First-principles data

According to PBE0-D3(BJ)/SMD//B3LYP-D4, the aqueous cleavage of the Si-O bond of Si(OH)2-O in the ring Si(OH)2O(SiH2O)3 (a cluster model of SiO2) by two HF (associative mechanism, 3 additional explicit waters, preformed etchant complex at 1 mol/L) (remark: this method missed its lab check) has an overall free-energy barrier ΔG‡ (25 °C, largest climb from the reactants or any earlier minimum) of 59.9 kJ mol⁻¹ and a log10 of the Eyring rate constant per bond (s⁻¹) at 25 °C and 1 M preassociated etchant of 2.3. At the HSE06 ΔSCF on r²SCAN+rVV10 geometries level, an F atom (in F4Mo; bonded to Mo, and to Al of the surface; F-Mo 2.24 Å, F-surface Al 1.78 Å) of reacted MoF6 (split into F4Mo (on Al and N) and 2 × F (on Al)) on bare, unpassivated (10-10) AlN (surface coverage 1.08 nm⁻²) (remark: its lab check passed, but had no case like this; other products may be lower) shows a binding energy Eb of the fluorine 1s level with respect to the vacuum level of the surface without adsorbates (calibrated to one measured line) of 690.34 eV. According to ωB97X-D3(BJ), the gas-phase ligand-exchange reaction MoHF5 + AlH3 → MoH2F4 + AlH2F has an internuclear separation of the reacting Mo–F bond in the first reactant of 1.83 Å, a Mayer bond order of the first reactant's reacting molybdenum–fluorine bond of 0.94, a Hirshfeld charge q_Mo in reactant 1 of 1.06 e, a d(Al–H) of the reacting bond in the second reactant of 1.59 Å, a Mayer bond index for the Al-H bond that reacts in the second reactant of 0.95 and a Hirshfeld atomic charge q(Al) in the second reactant of 0.49 e. At the HISS level, In_Al near the a-Al2O3/a-InGa3Zn2O8 interface (0.9 Å into the amorphous Al2O3 from interface 1, at a site bonded to 6 O, Fermi level at the VBM of amorphous InGa3Zn2O8, against tetragonal In and fcc Al) (remark: one site in one model; a hybrid's energy for a metal is a doubtful reference; not checked against measurements) shows a formation energy of the 0 charge state of 3.95 eV. At the rev-vdW-DF2//r²SCAN+rVV10 level, the reaction C2H5* → H* + C2H4(g) (β-hydride elimination; the group's β H atom goes to a surface P atom that is bonded to its site) at two bonded surface atoms (In-C2H5 and bare P) on otherwise clean InP(111)A-2×2 (1.80 nm² cell) (remark: not checked against measurements) shows an activation energy of the reverse reaction starting from the adsorbed products of 0.42 eV. At the r²SCAN-D4/SMD//B3LYP-D4 level, Si–N bond cleavage in Si(NH2)3-N(SiH3)2 (a silicon nitride cluster model) by OH⁻ with N(CH3)4⁺ in aqueous solution (associative mechanism, 3 additional explicit waters, preformed etchant complex at 1 mol/L) (remark: this method missed its lab check; ωB97M-V's Si-N barriers are far below those from measured etch rates) shows a log10 of the Eyring rate constant per bond (s⁻¹) at 25 °C and 1 M preassociated etchant of 3.6. At the ωB97M-V/SMD//B3LYP-D4 with 12 explicit outer waters level, the dissociation of [Pb(C4H5O6)(H2O)3]⁺ into [Pb(C4H4O6)(H2O)2], H2O and H⁺ in water (ligand, in any protonation state: L-tartrate) (remark: this method missed its lab check; the method's mean absolute error on like measurements is 1.6 log units) shows a pKa (25 °C) of -0.6 and a ΔrG⦵(25 °C) of -3.4 kJ mol⁻¹. At the HSE level, near-interfacial O_i defect in an a-La2O3/a-SiO2 stack (4.4 Å deep in a-La2O3 from interface 1, coordination 2 La + 1 Si (q = +2), 2 La + 1 Si (q = -2)) (remark: one site in one model; the defect moves or rebonds away from this site; its depth differs with its charge; this method missed its lab check) shows an isotropic part of the 17O hyperfine tensor at the atom with the largest spin, charge state +1 of -72.8 MHz. According to PBEsol ΔSCF on r²SCAN+rVV10 geometries, a Cl atom (bonded to Al of the surface) of reacted SiMe2Cl2 (split into C2H6ClSi (on O) and Cl (on Al)) on clean α-Al2O3(0001) (surface coverage 0.73 nm⁻²) (remark: not checked against measurements; other products may be lower) has a core-level Cl 2p3/2 binding-energy shift (relative to Cl bonded to Si in gaseous SiMe2Cl2) of -2.69 eV. At the r²SCAN level, an O atom (bonded to 2 In and 2 Ga; 3.50 Å from the defect) at interstitial H (charge -1; as a hydroxyl; nearest metals Ga at 2.5 Å, In at 2.7 Å, In at 2.8 Å, In at 3.0 Å and In at 3.1 Å) in a-InGaO (In:Ga = 2:1) (remark: such values missed their lab check; a learned potential made the glass; it may ionize in a larger cell; metals trap two of the electrons, and in HSE06 such forms are almost never as stable as charge +1; includes a lasting rearrangement of the glass) shows a ¹⁷O NMR quadrupolar coupling parameter C_Q of -2.24 MHz and an asymmetry parameter η of the electric field gradient tensor of 0.81. At the B3LYP-D4/C-PCM level, the second transition state in the aqueous cleavage of the Si-C bond of SiF3-CH=CH2 (a cluster model of a low-k film, as made or after a plasma) by water (3 further explicit waters, in pure water, associative path; at this point: H transfer) shows a Si-C bond distance (bond to the leaving group) of 1.865 Å and an imaginary frequency (absolute value) of 238 1/cm. According to r²SCAN ΔSCF on r²SCAN+rVV10 geometries, an Al atom (bonded to O and 2 C, and to O of the surface) of intact adsorbed AlMe2(OiPr) on OH-terminated 4H-SiC(0001) (one OH per surface Si atom) (surface coverage 1.02 nm⁻²) (remark: its lab check passed, but had no case like this; an idealized termination; its calibration, in a metal, may not carry over) has a binding energy Eb of the aluminum 2p3/2 level with respect to the vacuum level of the surface without adsorbates (calibrated to one measured line) of 77.92 eV. According to DD-PBE0 on HSE06 geometries, Ta on Hf's site next to Zr on Hf's site in monoclinic HfO2 [P21/c] (charge -1, spin 1, about C1 symmetry, nucleus: Hf with 7 O at 2.06 to 2.24 Å, 4.04 Å from the atom with the most spin) has a ∫(ρ↑ − ρ↓) dV over the atom's Voronoi cell of 0.010 electrons. According to rev-vdW-DF2, HI(ads) → H(ads) + I(ads) on Co/Si-terminated CoSi(100) with a preadsorbed I coverage of 6.0 nm⁻² (supercell area of 1.17 nm²) (remark: this method missed its lab check on clean surfaces' barriers) has an activation energy from the adsorbed reactant of 0.63 eV, a reverse barrier referenced to the products adsorbed separately of 0.75 eV and an Ea,app (from the gas-phase reactant) of 0.32 eV. At the PBEsol on r²SCAN geometries level, a palladium dopant on a molybdenum site (Pd_Mo) in Mo3Al [Pm-3n] (chemical potentials bounded by the elemental phases or spontaneous vacancy formation, competing compounds not considered) (remark: not checked against measurements) shows a solution energy of Pd under Mo-rich conditions, relative to bulk Pd of 0.85 eV and a solution energy of Pd under Al-rich conditions, relative to bulk Pd of 0.54 eV. According to rev-vdW-DF2//r²SCAN+rVV10, the reaction O-H* + O-Ni(C5H5)* → (O)2Ni* + CpH (later ligand exchange; following O-H* + NiCp2 → O-Ni(C5H5)* + CpH; the grafted Ni is bonded to one O and one OH of the surface) on amorphous SiO2 with 4.1 OH per nm² (1.45 nm² cell) (remark: r2SCAN+rVV10 missed its lab check on barriers; a higher saddle may lie on the way; a lower path may exist; one patch of a glass that a learned potential made) has an activation barrier of 1.28 eV, an activation energy of the reverse reaction starting from the adsorbed products of 0.61 eV and an overall energy barrier including desorption (largest rise from any state to a later one) of 1.78 eV. At the r²SCAN level, an O atom (bonded to 2 In and 1 Ga; 2.33 Å from the defect) at interstitial H (charge +1; as a hydroxyl; nearest metals Ga at 2.3 Å, Ga at 2.6 Å, In at 2.7 Å, Zn at 3.2 Å and In at 3.2 Å) in a-InGaZnO (In:Ga:Zn = 4:1:1) (remark: such values missed their lab check; a learned potential made the glass) shows a ¹⁷O NMR quadrupolar coupling parameter C_Q of 3.95 MHz and an asymmetry parameter η of the electric field gradient tensor of 0.14. At the RPBE//r²SCAN+rVV10 level, the etch step (*N)2(*NH)Si(SH) + HF(g) → (*N)2(*NH)SiF + H2S(g) (HF replacing SH) on β-Si3N4(0001) slab capped with 6.0 NH2/nm² and 6.0 NH/nm² (cell area 1.50 nm²) (remark: not checked against measurements) shows a reactant adsorption energy (negative if bound) of -0.40 eV. At the r²SCAN level, an O atom (bonded to 4 In; 2.54 Å from the defect) at an O vacancy (charge +2; the missing O was bonded to 4 In; nearest metals In at 2.2 Å, In at 2.6 Å, In at 2.7 Å, In at 2.8 Å and In at 3.6 Å) in amorphous In2O3 (remark: such values missed their lab check; a learned potential made the glass; includes a lasting rearrangement of the glass) shows a ¹⁷O NMR quadrupolar coupling parameter C_Q of -1.78 MHz and an asymmetry parameter η of the electric field gradient tensor of 0.65. At the r²SCAN level, V_Si near the interface of HfO2-capped SiO2 on Si(110) (2.7 Å into the Si from interface 4, the lower (110) face of Si against SiO2, at a site bonded to 4 Si) (remark: one site in one model; one charge is only metastable; a nearby site is lower; a lower state of another sort isn't counted; not converged with the cell's size; the same calculation in HSE06 missed its lab check) shows an energy of the +2/+1 charge transition level above the valence-band maximum of silicon of -0.15 eV. At the LAK on r²SCAN geometries level, an O atom (bonded to 2 In, 1 Ga and 1 Zn; 3.57 Å from the defect) at interstitial H (charge +1; as a hydroxyl; nearest metals Ga at 2.4 Å, Zn at 2.5 Å, In at 2.6 Å, In at 3.1 Å and Zn at 3.1 Å) in amorphous phase of InGaZnO4 (3 K/ps quench) (remark: such values missed their lab check; a learned potential made the glass) shows a ¹⁷O NMR quadrupolar coupling parameter C_Q of -2.86 MHz. According to r²SCAN+rVV10, the etch step (*Si)2(*SiH)Si• + C2F6(g) → (*Si)2(*SiH)SiF + CF3(CF2)(g) (the dangling bond taking F from C2F6) on dimerized Si(100)-(2×1) with one terminal Si-H bond per dimer atom (cell area 1.18 nm²) has a length of the new silicon–fluorine bond in the reaction product of 1.62 Å. According to r²SCAN+rVV10, the etch step SF6(g) → F (on 2 Au) + SF5 (on 2 Au), where the SF5 is held only through its F, with no bond from its S to the surface (SF6 breaking its S-F bond) on clean Au(111) (1.16 nm² supercell) (remark: not checked against measurements; a higher saddle may lie on the way; the saddle covers only a later part of the step; the saddle covers only part of the step; the saddle may be that of another motion) has an Eb,rev of 0.08 eV. At the harmonic transition-state theory on RPBE//rev-vdW-DF2 level, the reaction H2* → 2 H* on Cl-precovered (7.8 nm⁻²), Si-terminated NiSi2(111) (supercell area of 1.15 nm²) (remark: a stray imaginary mode, so a lower structure may lie near; DFT didn't follow the whole path) shows a 200 °C forward rate constant, log10(k/s⁻¹) of -4.5, a 300 °C forward rate constant, log10(k/s⁻¹) of -1.8, a 400 °C forward rate constant, log10(k/s⁻¹) of 0.1, a log10 of the reverse rate coefficient in s⁻¹ per surface site at 300 °C, for unit coverages of the reacting species of 6.7 and a log10 of the unblocked reaction probability per gas-surface encounter at 300 °C (no blocking by the layer) of -13.7. According to transition-state theory with Eckart tunneling on ωB97M-V//ωB97X-D3(BJ), the gas-phase reaction Rh(hfac)(CO)2 + AlH(CH3)2 → RhH(CO)2 + Al(hfac)(CH3)2 (hfac: hexafluoroacetylacetonate) (remark: not checked against measurements; overstated, as the saddle lies below the reactants) has a log10 k at 100 °C (high-pressure limit, k in cm³ molecule⁻¹ s⁻¹) of -11.7, a log10 k at 200 °C (high-pressure limit, k in cm³ molecule⁻¹ s⁻¹) of -12.5, a log10 k at 300 °C (high-pressure limit, k in cm³ molecule⁻¹ s⁻¹) of -12.9 and a log10 k at 400 °C (high-pressure limit, k in cm³ molecule⁻¹ s⁻¹) of -13.2. At the DD-PBE0 on HSE06 geometries level, a tungsten dopant on a tin site (W_Sn) in rutile SnO2 (charge +1, spin 1/2, about D2h symmetry, nucleus: O with 3 Sn at 2.05 to 2.06 Å, 4.98 Å from the atom with the most spin, mean of 4 alike) (remark: sensitive to the k-mesh; rough, as it's sensitive to the k-mesh) shows a ¹⁷O Fermi contact term of -0.79 MHz and a ¹⁷O anisotropic hfi parameter (A∥ − a)/2 of -0.56 MHz. At the rev-vdW-DF2//r²SCAN+rVV10 level, the etch step (*Ge)GeH3 + *Ge-H → *Ge + *Ge + GeH4(g) (GeH4 leaving, with a neighbour's H; once the site has reacted with 2 H2) on dimerized Ge(100)-(2×1) with one terminal Ge-H bond per dimer atom (cell area 1.28 nm²) (remark: not checked against measurements; the atom is taken from another neighbour than the equation's) shows a reaction energy (to the separated products, at the best site found) of 0.92 eV. At the LDA + Landauer transport level, the fcc Cu Σ5(001) twist GB with Ti solute (substitutional (Cu replaced), solute loading 1.56 atoms per nm²) (remark: the same calculation in r2SCAN missed its lab check on pure metals' clean boundaries; what a magnetic solute adds depends strongly on the functional; the functionals differ on the solute's moment; may not be converged; its magnetic state is unsure) shows a spin-up areal resistance of 0.842 fΩ m² and a spin-down resistance-area product of 0.842 fΩ m². At the r²SCAN level, an aluminum–tungsten defect pair (Al_Hf–W_Hf) in ordered Hf0.5Zr0.5O2 [Pc] (atomically ordered alloy, global-minimum geometry for each charge state q) (remark: not checked against measurements) shows a charge-state transition level (0/−1) referenced to the VBM of 3.17 eV, a ∂(ε(0/-1) − E_VBM)/∂P of 11 meV/GPa and a d[EC − ε(0/-1)]/dP of 2 meV/GPa. According to rev-vdW-DF2, the decomposition of surface-bound MoO2I2 to surface-bound MoOI2 and O on Mo(321) with 5.4 coadsorbed Al atoms per nm² (supercell area of 1.11 nm²) (remark: this method missed its lab check on clean surfaces' barriers) has an Ea,app (from the gas-phase reactant) of -5.53 eV and a ΔEa,app (covered − clean), with gas-phase reference states of 1.34 eV. At the harmonic transition-state theory on r²SCAN+rVV10//rev-vdW-DF2 level, the reaction SiH3N(CH3)2* → SiH2N(CH3)2* + H* on Si-terminated TaSi2(10-12) precovered with 7.9 Cl per nm² (1.53 nm² cell) (remark: the same calculation in rev-vdW-DF2 missed its lab check on clean surfaces' barriers; the surface itself rearranges; the layer rearranges into a higher form than its reference, and a lower one may exist; an adsorbed state may be short-lived; it may split as it lands; the layer has a lower arrangement that the search missed; may include a further rebuilding of the surface; may be too fast, as any rise to the separated fragments isn't counted) shows a 200 °C forward rate constant, log10(k/s⁻¹) of 13.0, a 300 °C forward rate constant, log10(k/s⁻¹) of 13.1 and a 400 °C forward rate constant, log10(k/s⁻¹) of 13.1. At the ωB97X-D3(BJ) level, gaseous VH(OEt)3⁻ (triplet, anion of: triethoxohydridovanadium) shows a V(center)–H(ligand) distance of 1.716 Å, a V(center)–O(ligand) distance of 1.869 Å, a H-V-O bond angle of 101 deg and an O–V–O angle of 116 deg.